Compound	Space group	System	Functional	Remark	Result	expt.
Co8NiPd	P4/m, #83	-	r2SCAN	-	G 78 GPa; elastic modulus (E) 206 GPa	-
InCr2W2O3F9	R32	(10-17) surface	r2SCAN+U	may be polar	E_surf 1.10 J/m^2	-
SrVO3F	P4/nmm	-	r2SCAN	-	density 4.39 g/cc; energy above the lowest-energy combination of other phases 175 meV/atom; crystal binding energy relative to isolated atoms 5.65 eV atom⁻¹; total DOS at the Fermi energy 0.03 per eV per atom	-
Bi3O4	C2/c, #15	-	r2SCAN+rVV10	-	ΔEf -1.23 eV atom⁻¹	-
Mn2NbGa(110)	Fm-3m, #225	-	r2SCAN+rVV10	-	E_surf 1.94 J/m^2	-
Li3MnO4	Pnma, #62	-	r2SCAN+U	-	maximum on-site magnetic moment 1.56 μB; magnetization 0.00 T; lowest energy among non-FM spin configurations, referenced to FM -1 meV per magnetic atom	-
niccolite (NiAs)	-	-	r2SCAN	-	calculated band gap 0.00 eV	band gap = 0 eV (niccolite, metallic, no gap)
Sr5GeP2	P21/c	-	r2SCAN	-	volume 32.3 Å3/atom	-
Mg2ZrO3	P21/m, #11	-	r2SCAN	-	magnetization M 0.00 μ_B/atom	-
AgNbSiS4	R-3m, #166	-	r2SCAN+rVV10	-	ΔEf -0.75 eV atom⁻¹	-
GaMo3O6	C2/m	-	r2SCAN	the magnetic order is undecided	magnetization M 0.02 μ_B/atom	-
PdF4	Fdd2, #43	-	r2SCAN	-	energy cost of F2 loss 1.77 eV per molecule; mass loss as F2 in the first decomposition step 10.4 %	-
BaSrIn4	P-6m2, #187	-	r2SCAN	-	ΔEf -0.63 eV atom⁻¹	-
Ti2V5Ga	Fm-3m, #225	-	r2SCAN	the magnetic order is undecided	magnetization M 0.16 μ_B/atom	-
Zn2SbAs	P212121, #19	-	r2SCAN+rVV10	-	compression modulus 65 GPa	-
Rb2HgP	P63/mmc, #194	-	HSE06	-	calculated minimum direct band gap 1.82 eV; calculated band gap in the presence of spin-orbit coupling 1.63 eV	-